Computed values

beta-MoGe2 by HSE → calculated electronic band gap 0.00 eV [observed: MoGe2 (phase not stated): band gap 0 eV (metallic, no gap)]